{"compound": "3C-SiC", "space_group": "F-43m, No. 216", "system": "Be_{Si} defect, 3C polytype, charge 0, spin 1, about C2v symmetry, nucleus: C with 3 Si at 1.87 Å and 1 Be at 2.11 Å, with the most spin, mean of 2 alike", "method": "DD-PBE0 on HSE06 geometries", "isotropic ¹³C hyperfine coupling a [MHz]": 25.2, "axial ¹³C hyperfine coupling b (A∥ = a + 2b) [MHz]": 20.2, "net spin on the atom (in its Voronoi cell) [electrons]": 0.444}
{"compound": "cubic diamond (C)", "system": "Y_{C} defect, charge 0, spin 1/2, about Cs symmetry, nucleus: C with 4 C at 1.51 to 1.54 Å, 3.6 Å from the atom with the most spin, mean of 2 alike", "method": "HSE06", "isotropic ¹³C hyperfine coupling a [MHz]": 7.66, "axial ¹³C hyperfine coupling b (A∥ = a + 2b) [MHz]": 1.20, "net spin on the atom (in its Voronoi cell) [electrons]": 0.009, "net s spin on the atom (in its PAW sphere) [electrons]": 0.001, "net p spin on the atom (in its PAW sphere) [electrons]": 0.005}